DFT results

Q: What does GGA-PBEsol give for a neutral Cu interstitial in monoclinic HfO2 (space group P21/c) (24-atom cell, O-rich) (remark: doubtful)?
A: The E_f is 4.5 eV.

Q: What does r2SCAN meta-GGA give for Li4Mg3Hg (space group No. 229)?
A: The E_form is -0.1 eV atom⁻¹.

Q: What does MACE-MPA-0 (machine-learned potential) give for a neutral Li vacancy in LiAuO (space group No. 67) (24-atom supercell, elemental reference states)?
A: The E_f is 2.6 eV.

Task: estimate the GGA-PBEsol result for Al-site B in Al2Cu (space group No. 71) (substituted fraction x = 1/18).
Answer: substitution energy E_sub 1.3 eV

Task: estimate the r2SCAN+rVV10 result for TiSnS2Se2 (space group No. 10) (remark: doubtful: it includes the strain energy of another functional's geometry).
Answer: E_form -0.9 eV atom⁻¹

Task: estimate the PBE+D3(BJ) result for a freestanding sheet of WMoTe4 (space group No. 31) (1 ML).
Answer: average nearest-neighbour interatomic distance 2.735 angstrom, thickness between the outermost atoms 4.160 angstrom, lattice constant a 3.425 angstrom and b-axis length 6.273 angstrom

Task: estimate the RPBE result for a (010)-oriented surface of HfSnO4 (space group No. 11) (slab thickness = 3.5 Å) (remark: doubtful: it includes the strain energy of another functional's geometry).
Answer: surface formation energy 0.8 J/m2

Q: What does GGA-PBEsol give for a (11-20)-oriented surface of HfNiSi4 (space group No. 166) (slab thickness = 5.5 Å)?
A: The calculated band gap is 0.0 eV.